First-principles data

Task: estimate the LC-ωPBE-D3(BJ)/SMD//B3LYP-D4 result for HO<sub>2</sub>⁻-mediated Si–H bond oxidation of the SiGe model cluster Si(GeH<sub>3</sub>)(SiH<sub>3</sub>)<sub>2</sub>–H in aqueous solution (alternative to the lowest reaction path found, via single-step oxidation, 3 extra explicit waters, c(etchant) = 1 mol/L) (remark: this method missed its lab check).
Answer: Gibbs energy barrier at 25 °C (largest rise from the reactants or any minimum reached first) 125.6 kJ/mol

Q: What does optB88-vdW//r²SCAN+rVV10 give for the reaction Hf(NMe2)4 → C8H23HfN4* + H* (by C-H scission; Hf(NMe2)4 = tetrakis(dimethylamido)hafnium) at a full inhibitor layer of isopropanol (bound by iPrOH → C3H7O* + ½ H2; 4.0 per nm²) on clean W(110) (surface cell area 1.48 nm²) (remark: not checked against measurements)?
A: The transition-state energy (relative to the separated reactants) is 0.76 eV, the activation barrier (from the adsorbed state) is 1.65 eV and the shift of the transition-state energy by the inhibitor (inhibited less uninhibited surface, each at its best site) is 3.69 eV.

Q: What does PBEsol on r²SCAN geometries give for Al migration by the vacancy mechanism in TiN in Fm-3m (on Ti's site, paired with a vacancy of Ti, rich limits set by the pure elements or spontaneous vacancies, ignoring other compounds) (remark: the same calculation in r2SCAN missed its lab check; diffusion in real samples may be far faster)?
A: The activation energy of diffusion with equilibrium vacancies (Ti-rich) is 6.36 eV and the activation energy of diffusion with equilibrium vacancies (N-rich) is 3.82 eV.

Q: What does CCSD(T)//ωB97X-D3(BJ) give for the gas-phase dissociative electron attachment e⁻ + AlCl(OEt) → AlCl⁻ + OEt (remark: not checked against measurements; a structure keeps a stray imaginary mode)?
A: The thermochemical threshold energy at 0 K is 2.70 eV.

Q: What does r2SCAN meta-GGA give for the 10 non-hydroxyl O atoms (those within 4 Å of the defect) at interstitial H (charge -1; as a hydroxyl; nearest metals Ga at 2.5 Å, Zn at 2.8 Å, In at 2.9 Å, Ga at 3.0 Å and Zn at 3.3 Å) in In-Ga-Zn oxide (amorphous, 1:1:2 metal atomic ratio) (remark: not checked against measurements; a learned potential made the glass; metals trap two of the electrons, and in HSE06 such forms are almost never as stable as charge +1; includes a lasting rearrangement of the glass; without the cell's charged background, about 0.2 eV higher per unit of positive charge)?
A: The mean initial-state O 1s binding-energy shift (relative to the same atoms without the defect) is 0.05 eV.

Task: estimate the HSE06 ΔSCF on r²SCAN+rVV10 geometries result for a surface Zn atom (bonded to 4 O; 1.6 Å below the adsorbate-free surface's top heavy atom) beside the adsorbed product of the step Ta(NMe2)5 → Ta(NMe2)4* + NMe2* on clean a-InGaZnO<sub>4</sub> slab (0.86 nm⁻² coverage) (remark: its lab check passed, but had no case like this; one small patch, and a learned potential made the glass; the product may have lower forms).
Answer: core-level Zn 2p3/2 binding-energy shift (relative to the substrate's own line) -0.10 eV

Task: estimate the rev-vdW-DF2 result for O in place of one N atom in the top plane of the N-terminated ε-TaN(10-11) surface.
Answer: height of O above the clean surface's top atoms 0.01 Å, displacement of O from the lattice site 0.04 Å, distance from O to the nearest Ta 2.02 Å, Bader charge of O -1.22 e and largest displacement of a host atom 0.06 Å

Q: What does CCSD(T)//ωB97X-D3(BJ) give for the gas-phase dissociative electron attachment e⁻ + BH(NMe2)2 → BH(NMe2) + NMe2⁻ (remark: not checked against measurements)?
A: The thermochemical threshold energy at 0 K is 4.30 eV.

Q: What does scalar-relativistic CCSD(T) give for the hydrogen–antimony neutral-atom pair in isolation (zero of energy at infinitely separated atoms, lowest electronic state obtained) (remark: not checked against measurements)?
A: The interaction energy (0.05 Å apart) is 9520.7 eV, the interaction energy (0.07 Å apart) is 5943.1 eV, the interaction energy (0.1 Å apart) is 3451.0 eV, the interaction energy (0.125 Å apart) is 2385.8 eV, the interaction energy (0.15 Å apart) is 1740.0 eV and the interaction energy (0.2 Å apart) is 1037.7 eV.

Task: estimate the harmonic transition-state theory on rev-vdW-DF2 result for the reaction CH3CH(CH3)CH3* → CH3CH(CH2)CH3* + H* on Al-terminated Al3Ta(110) (remark: this method missed its lab check on barriers).
Answer: log10 of the forward rate constant in s⁻¹ (200 °C) -4.0, log10 of the forward rate constant in s⁻¹ (300 °C) -1.2, log10 of the forward rate constant in s⁻¹ (400 °C) 0.8, log10 of the backward rate constant in s⁻¹ (300 °C, per site at unit coverages) 3.7 and log10 of the reaction probability per collision from the gas (300 °C) -13.5

Task: estimate the LC-ωPBE result for a near-interface Si dangling bond with three C neighbours at nitrided SiO<sub>2</sub> on the (0001) and (000-1) faces of 4H-SiC (0.7 Å into the 4H-SiC from interface 1, the Si face, (0001), of 4H-SiC against nitrided SiO2, total charge 0, reaction: Si• + H2 → Si-H + H) (remark: one path at one site in one model; the same calculation in HSE06 missed its lab check).
Answer: forward barrier 0.57 eV

Task: estimate the r2SCAN meta-GGA result for N on O's site in amorphous Ga-Zn oxide (Ga:Zn = 5:1) (charge -1, as a nitride ion, with N bonded to Ga at 1.89 Å, Ga at 1.91 Å, Ga at 1.98 Å, Zn at 2.05 Å) (remark: a learned potential made the glass).
Answer: highest harmonic wavenumber of the defect's atoms, with the host held 696 cm-1 and Bader charge of that N -1.63 e

Task: estimate the r²SCAN+rVV10 result for the reaction SiCl2* → SiCl* + Cl* (decomposition of an adsorbed fragment; the group's Cl moves to a surface Si atom that is two bonds from its site) bridging the two atoms of one dimer (Si and Si) on otherwise clean Si<sub>0.5</sub>Ge<sub>0.5</sub>(001)-2×1 with its in-plane lattice constant fixed to that of Si (strain −2.0%) (2.36 nm² supercell) (remark: not checked against measurements; one random arrangement of the alloy).
Answer: reaction energy -0.02 eV and reaction energy (to the product, at the best site found) -0.08 eV

Q: What does r²SCAN-D4/SMD//B3LYP-D4 with no outer waters give for the solution-phase equilibrium NH<sub>3</sub> + [Ca(H<sub>2</sub>O)<sub>9</sub>]²⁺ ⇌ [Ca(NH<sub>3</sub>)(H<sub>2</sub>O)<sub>7</sub>]²⁺ + 2 H<sub>2</sub>O (solvent: water) (remark: the same calculation in ωB97M-V/SMD missed its lab check; the method's mean absolute error on like measurements is 8.8 log units)?
A: The log10 of the binding constant at 25 °C is 3.8.

Q: What does a collision-limit estimate on PBE0-D3(BJ) give for the gas-phase reaction Mn(MeCp)(CO)3 → Mn(CO)3 + MeCp (remark: not checked against measurements; a ground state's spin is unsure)?
A: The log10 of an upper bound on the high-pressure rate constant in s⁻¹ (200 °C) is -25.0, the log10 of an upper bound on the high-pressure rate constant in s⁻¹ (300 °C) is -16.7 and the log10 of an upper bound on the high-pressure rate constant in s⁻¹ (400 °C) is -10.9.

Q: What does rev-vdW-DF2 give for N<sub>2</sub>/Ru(0001)?
A: The shortest bond from adsorbate N to surface Ru is 1.98 Å and the N-N bond length within the adsorbate is 1.12 Å.